We ran DFT (LDA) on Bi₈HgGe₇Se₂₀ (P3m1, trigonal) and found that its modulus of rigidity is 28 GPa and its tensile modulus is 71 GPa.